Computed values

optB88-vdW//rev-vdW-DF2 run on CH2CCCCH* → CH2CCC* + CH* on Co/Si-terminated CoSi2(110) (remark: the same calculation in rev-vdW-DF2 missed its lab check; the surface itself rearranges) finished: activation barrier from the adsorbed reactant = 1.17 eV
r2SCAN+rVV10 run on pristine GaAs(110), gain peak (mostly the symmetric C-H stretch of CH3 bonded to Si) in the infrared difference spectrum (after less before, reacting groups only, field normal to the surface, 20 cm-1 line width) of the step SiMe3(NMe2) → SiMe3* + NMe2*, lateral cell size 1.4 nm² (remark: not checked against measurements; the product may have lower forms) finished: infrared intensity gained (per cell, as that of one line of the same height) = 3.3 km/mol
ωB97X-D3(BJ) run on exchange reaction PtH(CH3)(CO)2(g) + AlH3(g) → PtH2(CO)2(g) + AlH2(CH3)(g) finished: Pt-H distance (new bond in the first product) = 1.60 Å, Pt-H Mayer bond order (new bond in the first product) = 0.85, Hirshfeld charge on the Pt in the first product = 0.11 e, Al-C distance (new bond in the second product) = 1.95 Å, Al-C Mayer bond order (new bond in the second product) = 1.07, Hirshfeld charge on the Al in the second product = 0.52 e
r2SCAN+rVV10 run on a shorted capacitor of polar (Pca21) Hf0.5Zr0.5O2 (001) between Mo(110) electrodes, 8 cation planes thick, ordered alloy, bcc Mo strained to fit the film, abrupt single-domain model, polarization counted from cubic fluorite, with Pt in place of the metal of the electrode's first plane at its top interface, polarized away from the top interface (remark: not checked against measurements; an electrode reconstructed) finished: shift of the top interface's electron barrier from the unmodified interface's = 0.64 eV